Calculated properties

BaCdO2 (P4/mmm) | HSE06 | C44: 47.37 GPa | Poisson's ratio (Voigt–Reuss–Hill average): 0.291 | longitudinal wave velocity of the polycrystalline aggregate: 4.763 km s⁻¹ | vt (polycrystal): 2.584 km s⁻¹ | Debye temperature derived from elastic moduli: 331.6 K
MgBi2O6 (P-31m) | vdW-DF2 | C44: 41.35 GPa | Poisson's ratio (Voigt–Reuss–Hill average): 0.305 | longitudinal wave velocity of the polycrystalline aggregate: 4.471 km s⁻¹ | vt (polycrystal): 2.370 km s⁻¹ | Debye temperature derived from elastic moduli: 327.3 K
Al6Se5S (P3m1) | PET-OMAD-S+D3(BJ) (machine-learned potential) | C44: 12.46 GPa | Poisson's ratio (Voigt–Reuss–Hill average): 0.270
Nb3Zn2 (I4/mmm) | PET-MAD-S 1.6 (machine-learned potential) | C44: 17.35 GPa | Poisson's ratio (Voigt–Reuss–Hill average): 0.389
Sc6C (P-31m) | PET-OMAD-S (machine-learned potential) | C44: 17.70 GPa | Poisson's ratio (Voigt–Reuss–Hill average): 0.277 | longitudinal wave velocity of the polycrystalline aggregate: 5.261 km s⁻¹ | vt (polycrystal): 2.923 km s⁻¹ | Debye temperature derived from elastic moduli: 348.7 K
Cs2IrF5 (P4/mmm) | PET-OMat-S (machine-learned potential) | C44: 8.06 GPa | highest Γ-point phonon frequency of the simulation cell: 539.9 1/cm | Poisson's ratio (Voigt–Reuss–Hill average): 0.287 | longitudinal wave velocity of the polycrystalline aggregate: 2.701 km s⁻¹ | vt (polycrystal): 1.475 km s⁻¹ | Debye temperature derived from elastic moduli: 171.7 K
AlCoF6 (R-3) | PET-OMat-S (machine-learned potential) | C44: 52.58 GPa | Poisson's ratio (Voigt–Reuss–Hill average): 0.084 | longitudinal wave velocity of the polycrystalline aggregate: 4.999 km s⁻¹ | vt (polycrystal): 3.369 km s⁻¹ | Debye temperature derived from elastic moduli: 479.1 K
CoAu4Cu3 (P3m1) | PET-OMat-S (machine-learned potential) | C44: 21.51 GPa | Poisson's ratio (Voigt–Reuss–Hill average): 0.419 | longitudinal wave velocity of the polycrystalline aggregate: 3.451 km s⁻¹ | vt (polycrystal): 1.291 km s⁻¹ | Debye temperature derived from elastic moduli: 176.4 K
Sc4Au3Zn (P4/mmm) | MACE-MPA-0 (machine-learned potential) | C44: 49.17 GPa | Poisson's ratio (Voigt–Reuss–Hill average): 0.282 | longitudinal wave velocity of the polycrystalline aggregate: 3.865 km s⁻¹ | vt (polycrystal): 2.131 km s⁻¹ | Debye temperature derived from elastic moduli: 262.6 K
In2Ga3P4Sb (R3m) | BEEF-vdW | C44: 30.98 GPa | Poisson's ratio (Voigt–Reuss–Hill average): 0.258 | hardness (Vickers, empirical estimate): 5.039 GPa | longitudinal wave velocity of the polycrystalline aggregate: 4.758 km s⁻¹ | vt (polycrystal): 2.719 km s⁻¹ | Debye temperature derived from elastic moduli: 306.9 K
Ca2MnRh3 (R-3m) | SevenNet-0 (machine-learned potential) | C44: 17.04 GPa | Poisson's ratio (Voigt–Reuss–Hill average): 0.392 | longitudinal wave velocity of the polycrystalline aggregate: 4.265 km s⁻¹ | vt (polycrystal): 1.796 km s⁻¹ | Debye temperature derived from elastic moduli: 229.2 K
Cs2ScBr5 (P4/mmm), lattice parameters set to Cs2ScCl5 values | PET-OMAD-S (machine-learned potential) | C44: 9.92 GPa | Poisson's ratio (Voigt–Reuss–Hill average): 0.295 | longitudinal wave velocity of the polycrystalline aggregate: 2.938 km s⁻¹ | vt (polycrystal): 1.585 km s⁻¹ | Debye temperature derived from elastic moduli: 162.5 K